When the gas-phase EI fragmentation CF3CHO + e⁻ → [CF3CO]⁺ + H + 2e⁻ (parent molecule: trifluoroacetaldehyde) is calculated with PBE0-D3(BJ)//ωB97X-D3(BJ), the thermochemical threshold energy at 0 K is 12.50 eV. We ran PW6B95-D3(BJ)//ωB97X-D3(BJ) on the vapor-phase conversion of Al(CH3)2Cl and CH3 into Al(CH2)(CH3)Cl and CH4 by an abstraction mechanism (remark: the same calculation in ωB97M-V missed its lab check on activation energies) and found that its activation enthalpy at 298 K (from separated reactants, doublet path) is 35.8 kJ/mol. We ran ωB97M-V//ωB97X-D3(BJ) on the gas-phase dissociative ionization e⁻ + Hf(SiMe3)Cl3 → HfCl3⁺ + SiMe3 + 2 e⁻ (remark: not checked against measurements) and found that its thermochemical threshold energy at 0 K is 10.53 eV. When CH4 on the mono-H-terminated diamond(100)-(2×1) surface, one H per dimer atom (0.99 intact molecules per nm²) is calculated with RPBE-D3//r2SCAN+rVV10 (remark: not checked against measurements), the adsorption energy (negative if bound) is -0.12 eV. We ran dielectric-dependent range-separated hybrid r2SCAN on Ru_Se defect in a free-standing 2H-WSe2 monolayer (remark: such values missed their lab check) and found that its transition level above valence band (+1/0) is 0.52 eV, its transition level below conduction band (+1/0) is 2.05 eV, its transition level relative to the vacuum level (+1/0) is -5.24 eV, its transition level above valence band (0/-1) is 2.08 eV, its transition level below conduction band (0/-1) is 0.49 eV and its transition level relative to the vacuum level (0/-1) is -3.68 eV. We ran PBE0-D3(BJ)//ωB97X-D3(BJ) on the gas-phase ion-pair formation e⁻ + MoCpBr → MoCp⁺ + Br⁻ + e⁻ (remark: not checked against measurements) and found that its thermochemical threshold energy at 0 K is 7.21 eV. When an I atom (bonded to 3 Ru of the surface) of reacted SiH2I2 (split into HISi (on O and Ru), H (on Ru) and I (on Ru)) on (2×2)-O_hcp/Ru(0001) at θ_O = 0.25 (adsorbate coverage of 0.99 per nm²) is calculated with PBEsol ΔSCF on r2SCAN+rVV10 geometries (remark: not checked against measurements; other products may be lower), the core-level I 3d5/2 binding-energy shift (relative to I bonded to Si in gaseous SiH2I2, after adding the adsorbate-free surface's work function) is -1.57 eV. We ran r2SCAN+rVV10 on a Cl atom (bonded to Si; one of 2 alike) of intact adsorbed SiCl4 on Si3N4(0001) (β phase, NH2: 6.0 nm⁻², NH: 6.0 nm⁻²) (adsorbate coverage of 0.67 per nm²) and found that its bond length Cl-Si is 2.07 Å and its height above the adsorbate-free surface's top heavy atom is 3.0 Å.